bulk HfO2 [P21/c], etch reaction HfO2(s) + 4 CH3OH(g) → Hf(OCH3)4(g) + 2 H2O(g); r²SCAN+rVV10; total reaction energy per atom removed: 1.90 eV
bulk CoCl2 [R-3m], etch reaction CoCl2(s) + PEt3(g) → CoCl2(PEt3)(g); ωB97M-V//r²SCAN+rVV10 (remark: only r2SCAN+rVV10 has a lab check's verdict; another spin state is close in energy); total reaction energy per atom removed: 0.94 eV